{"formula": "Si dangling bond (backed by three N) near the interface of SiO2 on Si3N4", "case": "in the amorphous Si₃N₄, 6.8 Å away from interface 1", "xc": "HSE06", "remark": "one site in one model; shallow levels aren't counted; a lower state of another sort isn't counted", "equilibrium trap charge state with EF at Ev of a-Si₃N₄ [e]": 1, "stable charge state at the CBM of amorphous Si₃N₄ [e]": -1}